First-principles data

At the r2SCAN level, B on F's site in rutile MgF2 (P42/mnm) (remark: this charge state isn't settled) shows a nearest-neighbor B-F distance (charge state +2) of 1.48 Å, a B dopant offset from the lattice site at q = +2 of 1.65 Å, a nearest-neighbor B-Mg distance (charge state -1) of 2.17 Å, a B dopant offset from the lattice site at q = -1 of 0.52 Å, a nearest-neighbor B-Mg distance (charge state -2) of 2.21 Å and a B dopant offset from the lattice site at q = -2 of 1.24 Å.

At the r2SCAN level, boron incorporated on the fluorine sublattice (B_{F}) in fluorite calcium fluoride (remark: this charge state isn't settled) shows a nearest-neighbor B-F distance (charge state 0) of 1.57 Å, a B dopant offset from the lattice site at q = 0 of 0.58 Å, a nearest-neighbor B-Ca distance (charge state -2) of 2.32 Å, a B dopant offset from the lattice site at q = -2 of 0.46 Å, a nearest-neighbor B-Ca distance (charge state -4) of 2.37 Å and a B dopant offset from the lattice site at q = -4 of 0.93 Å.